Calculations on tetragonal yttrium orthovanadate in I4₁/amd with derived from the RPA on formation and cohesion (on r2SCAN's orbitals) yield a RPA-calculated energy of formation per atom of oxygen of -4.76 eV.
Calculations on rock-salt barium oxide with derived from the RPA on formation and cohesion (on r2SCAN's orbitals) yield a RPA-calculated energy of formation per atom of oxygen of -5.61 eV.
With derived from the RPA on formation and cohesion (on r2SCAN's orbitals), we obtain for double perovskite Sr₂ScTaO₆ in P2₁/c a RPA-calculated energy of formation per atom of oxygen of -5.84 eV.